With LAK + Boltzmann transport with a constant mean free path, we obtain for BaMg$_2$Sn$_2$ intermetallic [P4/nmm, tetragonal] (relaxed using the r2SCAN functional) (remark: the same calculation in r2SCAN missed its lab check; a component's sign depends on the scattering that is assumed; may not be converged; so anisotropic that a polycrystal's value can lie far from the mean) an ordinary weak-field Hall coefficient at 295 K (negative if electron-like) (field along a) of -3.19 ×10⁻¹⁰ m³/C, an ordinary weak-field Hall coefficient at 295 K (negative if electron-like) (field along c) of 4.42 ×10⁻¹⁰ m³/C and an ordinary weak-field Hall coefficient at 295 K (negative if electron-like) (averaged over directions) of -0.655 ×10⁻¹⁰ m³/C. Calculations on BaPdAs$_2$ (barium palladium arsenide) [Cmcm, orthorhombic] (relaxed using the r2SCAN functional, c the shortest axis and b the longest) with PBEsol + Boltzmann transport with a constant mean free path (remark: the same calculation in r2SCAN missed its lab check; may not be converged; so anisotropic that a polycrystal's value can lie far from the mean) yield an ordinary weak-field Hall coefficient at 295 K (negative if electron-like) (field along a) of -6.39 ×10⁻¹⁰ m³/C, an ordinary weak-field Hall coefficient at 295 K (negative if electron-like) (field along b) of 2.81 ×10⁻¹⁰ m³/C, an ordinary weak-field Hall coefficient at 295 K (negative if electron-like) (field along c) of 15.6 ×10⁻¹⁰ m³/C and an ordinary weak-field Hall coefficient at 295 K (negative if electron-like) (averaged over directions) of 4.01 ×10⁻¹⁰ m³/C. Calculations on TaZn$_2$ intermetallic [P6$_3$/mmc, hexagonal] (relaxed using the r2SCAN functional) with r²SCAN + Boltzmann transport with a constant mean free path (remark: this method missed its lab check; the mean Hall coefficient's sign depends on the scattering that is assumed; the bands' parts of the mean Hall coefficient nearly cancel, so unequal scattering could change even its sign) yield an ordinary weak-field Hall coefficient at 295 K (negative if electron-like) (field along a) of 7.72 ×10⁻¹⁰ m³/C, an ordinary weak-field Hall coefficient at 295 K (negative if electron-like) (field along c) of -3.61 ×10⁻¹⁰ m³/C and an ordinary weak-field Hall coefficient at 295 K (negative if electron-like) (averaged over directions) of 3.95 ×10⁻¹⁰ m³/C. Calculations on LaPd$_5$ intermetallic [P6/mmm, hexagonal] (relaxed using the r2SCAN functional) with PBEsol + Boltzmann transport with a constant relaxation time (remark: the same calculation in r2SCAN missed its lab check on Hall coefficients for a constant mean free path) yield an ordinary weak-field Hall coefficient at 295 K (negative if electron-like) (field along a) of 1.22 ×10⁻¹⁰ m³/C, an ordinary weak-field Hall coefficient at 295 K (negative if electron-like) (field along c) of 0.931 ×10⁻¹⁰ m³/C and an ordinary weak-field Hall coefficient at 295 K (negative if electron-like) (averaged over directions) of 1.12 ×10⁻¹⁰ m³/C.